Ba<sub>4</sub>Sn<sub>3</sub>Ge<sub>9</sub> (barium tin germanide) [#8], ε_[001] = -1.6%, uniaxial / hybrid DFT (HSE06) / density of states within about 0.4 eV of the Fermi energy 0.348 states/eV per atom / ΔE vs. the undeformed cell 1.423 meV/atom / uniaxial normal stress (compression negative) -1.130 GPa